Al(C2H5)3 adsorbed on Al/Sc-terminated Al3Sc(111) precovered with 5.2 I per nm², 1.16 nm² cell by rev-vdW-DF2 => net Bader charge of the adsorbate -0.07 e, work-function difference between the surface with and without the adsorbate 0.38 eV, highest harmonic wavenumber of the adsorbate 2972 1/cm
Ru(acac)3 adsorbed on Ru(0001) precovered with 15.7 Zn per nm², 1.59 nm² cell, acac: acetylacetonate by rev-vdW-DF2 => net Bader charge of the adsorbate 0.01 e, work-function difference between the surface with and without the adsorbate -0.69 eV, highest harmonic wavenumber of the adsorbate 3107 1/cm
N2O* on Mo(110) at an acac precoverage of 2.3 nm⁻², 1.75 nm² cell, acac: acetylacetonate by rev-vdW-DF2 (remark: the layer rearranges into a higher form than its reference, and a lower one may exist; an adsorbed state may be short-lived; it may split as it lands; the layer has a lower arrangement that the search missed) => net Bader charge of the adsorbate -1.68 e, work-function difference between the surface with and without the adsorbate 0.10 eV, highest harmonic wavenumber of the adsorbate 992 1/cm
MoCl5(ads) on clean Cu(100), molecular adsorption, coverage 0.99 nm⁻² by r²SCAN+rVV10 => net Bader charge of the adsorbate -1.25 e, ΔΦ_ads 1.15 eV, modulus of the adsorbate's Hirshfeld-projected spin magnetic moment 2.67 Bohr magnetons
Si0.5Ge0.5(100) with OH on each dimer's Si and H on its Ge, on alternate sides of the row, with adsorbed Mo(CO)6, molecular adsorption, coverage 0.82 nm⁻² by r²SCAN+rVV10 (remark: one random arrangement of the alloy) => net Bader charge of the adsorbate -0.05 e, E_vac(after adsorption) − E_vac(before adsorption) 0.07 eV
Co(acac)3 adsorbed on Co/Si-terminated CoSi(100) precovered with 5.1 Cl per nm², 1.56 nm² cell, acac: acetylacetonate by rev-vdW-DF2 => net Bader charge of the adsorbate 0.19 e, work-function difference between the surface with and without the adsorbate -0.70 eV, highest harmonic wavenumber of the adsorbate 3117 1/cm
atomic Cl on Mo3Si(110), Si termination, precovered by 8.9 Cl per nm², A = 1.35 nm² by rev-vdW-DF2 (remark: the layer rearranges into a higher form than its reference, and a lower one may exist) => net Bader charge of the adsorbate -0.48 e, work-function difference between the surface with and without the adsorbate -0.14 eV, highest harmonic wavenumber of the adsorbate 301 1/cm
SiH3 adsorbed on the Si-terminated CoSi2(111) surface pre-covered by 9.0 Cl nm⁻², A = 1.12 nm² by rev-vdW-DF2 (remark: the layer rearranges into a higher form than its reference, and a lower one may exist; may include a further rebuilding of the surface) => net Bader charge of the adsorbate 0.11 e, work-function difference between the surface with and without the adsorbate -0.53 eV, highest harmonic wavenumber of the adsorbate 2117 1/cm
CH3O on Ir(211) at an initial Cp coverage of 1.6 nm⁻², A = 1.82 nm² by rev-vdW-DF2 => net Bader charge of the adsorbate -0.43 e, work-function difference between the surface with and without the adsorbate -0.11 eV, highest harmonic wavenumber of the adsorbate 2987 1/cm
SiF4 adsorbed on Si-terminated IrSi(011) (axes b < a < c) precovered with 15.3 Si per nm², 1.57 nm² cell by rev-vdW-DF2 (remark: the layer is metastable) => net Bader charge of the adsorbate -0.06 e, work-function difference between the surface with and without the adsorbate -0.03 eV, highest harmonic wavenumber of the adsorbate 984 1/cm
BF3 adsorbed on bare bixbyite In2O3(111), coverage 0.56 per nm², intact by r²SCAN+rVV10 => net Bader charge of the adsorbate -0.05 e, E_vac(after adsorption) − E_vac(before adsorption) 0.60 eV
SiH3(NMe2) adsorbed on bare Si(111), with adatoms and rest atoms (2×2), molecular adsorption, coverage 0.65 nm⁻² by r²SCAN+rVV10 (remark: at best metastable, as a reacted form is lower in r2SCAN+rVV10) => net Bader charge of the adsorbate -0.01 e, E_vac(after adsorption) − E_vac(before adsorption) -1.28 eV